{"formula": "isolated neutral Ag–Te atom pair", "case": "lowest electronic state found, classical scattering by the repulsive part of the potential, by centre-of-mass energy", "xc": "scalar-relativistic r²SCAN", "remark": "not checked against measurements", "MTCS at 100 eV [Å²]": 5.37, "MTCS at 300 eV [Å²]": 3.55, "MTCS at 1000 eV [Å²]": 2.01, "MTCS at 3000 eV [Å²]": 1.09}
{"formula": "isolated neutral H–Ni atom pair", "case": "lowest electronic state found, classical scattering by the repulsive part of the potential, by centre-of-mass energy", "xc": "scalar-relativistic MP2", "remark": "not checked against measurements; less sure, as one determinant describes the pair poorly", "MTCS at 100 eV [Å²]": 0.712, "MTCS at 300 eV [Å²]": 0.341, "MTCS at 1000 eV [Å²]": 0.123, "MTCS at 3000 eV [Å²]": 0.0368}
{"formula": "an isolated pair of neutral Ba and Pt atoms", "case": "lowest electronic state found, classical scattering by the repulsive part of the potential, by centre-of-mass energy", "xc": "scalar-relativistic MP2", "remark": "not checked against measurements; less sure, as one determinant describes the pair poorly", "MTCS at 1000 eV [Å²]": 2.28, "MTCS at 3000 eV [Å²]": 1.28}
{"formula": "isolated neutral Na–Pd atom pair", "case": "lowest electronic state found, classical scattering by the repulsive part of the potential, by centre-of-mass energy", "xc": "scalar-relativistic LDA", "remark": "not checked against measurements", "MTCS at 100 eV [Å²]": 3.37, "MTCS at 300 eV [Å²]": 2.00, "MTCS at 1000 eV [Å²]": 0.995, "MTCS at 3000 eV [Å²]": 0.472}